Task: estimate the r²SCAN result for the (101) Nd4O4Se3 surface (Amm2) (differently terminated) (remark: may be polar).
Answer: surface energy 0.82 J/m^2